Computed values

crystal & symmetry & system & method & remark & hole eff. mass (directional harmonic avg.) [m_e] \\
\hline
KLaHfTiO₆ & Pmm2 & 2/2 SL & DFT (PBE) & doubtful & 1.847 \\
Sn₂GeSiO₈ & I4̄ & - & r2SCAN meta-GGA & doubtful & 8.486 \\